Simulation summary

* Rb3CuO2 [P21/c], free holes: r²SCAN + spin-orbit coupling (remark: The undoped crystal's own electrons and holes change the coefficient by 10 μV/K or more up to 10¹⁸ per cm³ at 900 K, and the second set's often at heavier doping and lower temperature too. Those values hang on the gap, and on giving electrons and holes the same relaxation time. r2SCAN usually makes a gap too narrow. HSE06 gives these bands a gap of 3.05 eV; The holes are so heavy that they may hop rather than move in bands, which the calculation assumes) maximum S²σ/τ at 300 K 1.4 ×10¹⁰ W/(m K² s), maximum S²σ/τ at 600 K 1.3 ×10¹⁰ W/(m K² s), maximum S²σ/τ at 900 K 1.2 ×10¹⁰ W/(m K² s)
* Ba8Bi4OF2 [I4/mmm], free holes: r²SCAN + spin-orbit coupling (remark: The undoped crystal's own electrons and holes change the coefficient by 10 μV/K or more up to 10¹⁹ per cm³ at 300 K, up to 10¹⁹ at 600 K and up to 10²⁰ at 900 K, and the second set's often at heavier doping and lower temperature too. Those values hang on the gap, and on giving electrons and holes the same relaxation time. r2SCAN usually makes a gap too narrow. HSE06 gives these bands a gap of 0.38 eV) maximum PF/τ at 300 K with a Seebeck coefficient of at least 100 μV/K in magnitude 2.9 ×10¹⁰ W/(m K² s), maximum PF/τ at 900 K with a Seebeck coefficient of at least 100 μV/K in magnitude 7.8 ×10¹⁰ W/(m K² s)
* Cu2CdSnSe2S2 [Fmm2], free holes: HSE06 + spin-orbit coupling maximum PF/τ at 300 K with a Seebeck coefficient of at least 100 μV/K in magnitude 11 ×10¹⁰ W/(m K² s)
* Ba5Sb2OSe [P4/mmm], electrons: HSE06 + spin-orbit coupling maximum PF/τ at 300 K with a Seebeck coefficient of at least 100 μV/K in magnitude 2.6 ×10¹⁰ W/(m K² s), maximum PF/τ at 600 K with a Seebeck coefficient of at least 100 μV/K in magnitude 6.8 ×10¹⁰ W/(m K² s)
* anti-Ruddlesden–Popper Ba4As2O [I4/mmm], electrons: r²SCAN + spin-orbit coupling (remark: The undoped crystal's own electrons and holes change the coefficient by 10 μV/K or more up to 10¹⁸ per cm³ at 900 K, and the second set's often at heavier doping and lower temperature too. Those values hang on the gap, and on giving electrons and holes the same relaxation time. r2SCAN usually makes a gap too narrow. HSE06 gives these bands a gap of 1.13 eV) maximum PF/τ at 600 K with a Seebeck coefficient of at least 100 μV/K in magnitude 6.8 ×10¹⁰ W/(m K² s)
* calcium dicarbide-III, free holes: HSE06 + spin-orbit coupling maximum S²σ/τ at 300 K 25 ×10¹⁰ W/(m K² s), maximum S²σ/τ at 600 K 39 ×10¹⁰ W/(m K² s), maximum S²σ/τ at 900 K 44 ×10¹⁰ W/(m K² s)
* Sc2Rh5GaB2 [P4/mbm], free holes: r²SCAN + spin-orbit coupling (remark: The undoped crystal's own electrons and holes change the coefficient by 10 μV/K or more up to 10²¹ per cm³ at 300 K, up to 10²¹ at 600 K and up to 10²¹ at 900 K, and the second set's often at heavier doping and lower temperature too. Those values hang on the overlap, and on giving electrons and holes the same relaxation time. r2SCAN can close a real gap) maximum S²σ/τ at 600 K 19 ×10¹⁰ W/(m K² s), maximum S²σ/τ at 900 K 21 ×10¹⁰ W/(m K² s)
* β-dipotassium ditelluride, n-type conduction: HSE06 + spin-orbit coupling maximum S²σ/τ at 600 K 8.8 ×10¹⁰ W/(m K² s), maximum S²σ/τ at 900 K 18 ×10¹⁰ W/(m K² s)
* Cs2(N3)Br [P4/mbm], n-type conduction: HSE06 + spin-orbit coupling maximum S²σ/τ at 300 K 7.7 ×10¹⁰ W/(m K² s), maximum S²σ/τ at 600 K 22 ×10¹⁰ W/(m K² s), maximum S²σ/τ at 900 K 39 ×10¹⁰ W/(m K² s)
* NbO2I [Pnma], n-type conduction: r²SCAN + spin-orbit coupling (remark: The undoped crystal's own electrons and holes change the coefficient by 10 μV/K or more up to 10¹⁸ per cm³ at 900 K, and the second set's often at heavier doping and lower temperature too. Those values hang on the gap, and on giving electrons and holes the same relaxation time. r2SCAN usually makes a gap too narrow. HSE06 gives these bands a gap of 1.67 eV) maximum S²σ/τ at 300 K 14 ×10¹⁰ W/(m K² s), maximum S²σ/τ at 600 K 35 ×10¹⁰ W/(m K² s), maximum S²σ/τ at 900 K 55 ×10¹⁰ W/(m K² s)
* CaSb2F12 [P-1], free holes: HSE06 + spin-orbit coupling (remark: The holes are so heavy that they may hop rather than move in bands, which the calculation assumes) maximum S²σ/τ at 600 K 4.2 ×10¹⁰ W/(m K² s), maximum S²σ/τ at 900 K 4.0 ×10¹⁰ W/(m K² s)
* BaGaAlSe4 [P4/nbm], holes: r²SCAN + spin-orbit coupling maximum PF/τ at 300 K with a Seebeck coefficient of at least 100 μV/K in magnitude 9.6 ×10¹⁰ W/(m K² s)
* Ba2MgF6 [I4/mmm], n-type conduction: HSE06 + spin-orbit coupling maximum PF/τ at 300 K with a Seebeck coefficient of at least 100 μV/K in magnitude 3.6 ×10¹⁰ W/(m K² s), maximum PF/τ at 600 K with a Seebeck coefficient of at least 100 μV/K in magnitude 13 ×10¹⁰ W/(m K² s)
* BaSrGe [Pnma], free holes: r²SCAN + spin-orbit coupling (remark: The undoped crystal's own electrons and holes change the coefficient by 10 μV/K or more up to 10¹⁸ per cm³ at 300 K, up to 10¹⁹ at 600 K and up to 10²⁰ at 900 K, and the second set's often at heavier doping and lower temperature too. Those values, of which some even have their sign reversed, hang on the gap, and on giving electrons and holes the same relaxation time. r2SCAN usually makes a gap too narrow. HSE06 gives these bands a gap of 0.36 eV) maximum S²σ/τ at 900 K 16 ×10¹⁰ W/(m K² s)
* Sn3As2Te2S4 [R-3m], electrons: HSE06 + spin-orbit coupling maximum S²σ/τ at 300 K 9.4 ×10¹⁰ W/(m K² s), maximum S²σ/τ at 600 K 31 ×10¹⁰ W/(m K² s), maximum S²σ/τ at 900 K 53 ×10¹⁰ W/(m K² s)
* TaO2 (tantalum(IV) oxide) [I41/a], free holes: HSE06 + spin-orbit coupling maximum S²σ/τ at 300 K 6.1 ×10¹⁰ W/(m K² s), maximum S²σ/τ at 600 K 16 ×10¹⁰ W/(m K² s), maximum S²σ/τ at 900 K 21 ×10¹⁰ W/(m K² s)
* Sr2InGaS5 [Cmc21], holes: r²SCAN + spin-orbit coupling maximum S²σ/τ at 600 K 21 ×10¹⁰ W/(m K² s)
* BaCa6V4O17 [R-3m], n-type conduction: r²SCAN + spin-orbit coupling (remark: The electrons are so heavy that they may hop rather than move in bands, which the calculation assumes) maximum S²σ/τ at 300 K 3.2 ×10¹⁰ W/(m K² s), maximum S²σ/τ at 600 K 2.2 ×10¹⁰ W/(m K² s), maximum S²σ/τ at 900 K 1.8 ×10¹⁰ W/(m K² s)
* Cu2MgSnSe4 (copper magnesium tin selenide) [P-42m], free holes: HSE06 + spin-orbit coupling maximum PF/τ at 300 K with a Seebeck coefficient of at least 100 μV/K in magnitude 7.9 ×10¹⁰ W/(m K² s)
* GeSb2Se4 [R-3m], n-type conduction: HSE06 + spin-orbit coupling maximum S²σ/τ at 900 K 72 ×10¹⁰ W/(m K² s)
* Cs2KRh(CN)6 [P21/c], n-type conduction: r²SCAN + spin-orbit coupling (remark: The electrons are so heavy that they may hop rather than move in bands, which the calculation assumes) maximum S²σ/τ at 300 K 2.1 ×10¹⁰ W/(m K² s), maximum S²σ/τ at 600 K 1.3 ×10¹⁰ W/(m K² s), maximum S²σ/τ at 900 K 0.96 ×10¹⁰ W/(m K² s)
* C4H9NaO7 [P-1], holes: r²SCAN + spin-orbit coupling (remark: The holes are so heavy that they may hop rather than move in bands, which the calculation assumes) maximum S²σ/τ at 600 K 1.8 ×10¹⁰ W/(m K² s), maximum S²σ/τ at 900 K 2.4 ×10¹⁰ W/(m K² s)
* SrCaMgAsP [Cmc21], electrons: HSE06 + spin-orbit coupling maximum PF/τ at 300 K with a Seebeck coefficient of at least 100 μV/K in magnitude 3.8 ×10¹⁰ W/(m K² s)
* As2Se3 (arsenic(III) selenide) [P-3m1], n-type conduction: HSE06 + spin-orbit coupling maximum S²σ/τ at 600 K 51 ×10¹⁰ W/(m K² s), maximum S²σ/τ at 900 K 100 ×10¹⁰ W/(m K² s)
* InAl3Te4 [P63mc], n-type conduction: r²SCAN + spin-orbit coupling (remark: The undoped crystal's own electrons and holes change the coefficient by 10 μV/K or more up to 10¹⁸ per cm³ at 900 K, and the second set's often at heavier doping and lower temperature too. Those values hang on the gap, and on giving electrons and holes the same relaxation time. r2SCAN usually makes a gap too narrow. HSE06 gives these bands a gap of 1.27 eV) maximum PF/τ at 300 K with a Seebeck coefficient of at least 100 μV/K in magnitude 15 ×10¹⁰ W/(m K² s)
* Bi3InS6 [R3m], holes: r²SCAN + spin-orbit coupling (remark: The undoped crystal's own electrons and holes change the coefficient by 10 μV/K or more up to 10¹⁸ per cm³ at 600 K and up to 10¹⁹ at 900 K, and the second set's often at heavier doping and lower temperature too. Those values, of which some even have their sign reversed, hang on the gap, and on giving electrons and holes the same relaxation time. r2SCAN usually makes a gap too narrow. HSE06 gives these bands a gap of 0.81 eV) maximum PF/τ at 300 K with a Seebeck coefficient of at least 100 μV/K in magnitude 3.6 ×10¹⁰ W/(m K² s)
* CuInS2 (copper indium disulfide) [R3m], free holes: HSE06 + spin-orbit coupling maximum PF/τ at 300 K with a Seebeck coefficient of at least 100 μV/K in magnitude 10 ×10¹⁰ W/(m K² s)
* ZnS (zinc(II) sulfide) [P3m1], n-type conduction: r²SCAN + spin-orbit coupling maximum S²σ/τ at 300 K 1.6 ×10¹⁰ W/(m K² s), maximum S²σ/τ at 600 K 4.7 ×10¹⁰ W/(m K² s), maximum S²σ/τ at 900 K 8.3 ×10¹⁰ W/(m K² s)
* AgCu2SbS4 [I-42m], holes: HSE06 + spin-orbit coupling maximum S²σ/τ at 300 K 13 ×10¹⁰ W/(m K² s), maximum S²σ/τ at 600 K 40 ×10¹⁰ W/(m K² s), maximum S²σ/τ at 900 K 69 ×10¹⁰ W/(m K² s)
* dzharkenite (iron diselenide), free holes: HSE06 + spin-orbit coupling maximum S²σ/τ at 300 K 15 ×10¹⁰ W/(m K² s), maximum S²σ/τ at 600 K 31 ×10¹⁰ W/(m K² s)
* CaNiF6 [R-3], free holes: HSE06 + spin-orbit coupling (remark: The holes are so heavy that they may hop rather than move in bands, which the calculation assumes) maximum S²σ/τ at 300 K 18 ×10¹⁰ W/(m K² s), maximum S²σ/τ at 600 K 18 ×10¹⁰ W/(m K² s), maximum S²σ/τ at 900 K 16 ×10¹⁰ W/(m K² s)
* SrSnP [P4/nmm], n-type conduction: HSE06 + spin-orbit coupling maximum S²σ/τ at 600 K 0.69 ×10¹⁰ W/(m K² s), maximum S²σ/τ at 900 K 1.9 ×10¹⁰ W/(m K² s)